Simulation summary

Task: estimate the r2SCAN result for an O atom (bonded to 3 In and 1 Ga; 2.89 Å from the defect) at interstitial H (charge -1; as a hydroxyl; nearest metals Zn at 2.5 Å, Ga at 2.6 Å, Ga at 2.6 Å, Zn at 2.7 Å and In at 3.0 Å) in glassy InGaZnO₄ (remark: not checked against measurements; a learned potential made the glass; it may ionize in a larger cell; metals trap two of the electrons, and in HSE06 such forms are almost never as stable as charge +1; includes a lasting rearrangement of the glass; without the cell's charged background, about 0.2 eV higher per unit of positive charge; with the core hole its sign may differ).
Answer: O 1s XPS binding energy shift (initial-state approximation) referenced to the mean of all O sites in the defect-free film -0.14 eV and initial-state chemical shift of the O 1s XPS binding energy from the same atom's defect-free value 0.04 eV